When Ca2GeAs2 [Cmc21, #36] (constrained to the Ca2GeP2 lattice) is calculated with HSE06, the average nearest-neighbor distance is 2.634 Å and the d_avg (As site to first-shell neighbours) is 2.471 Å.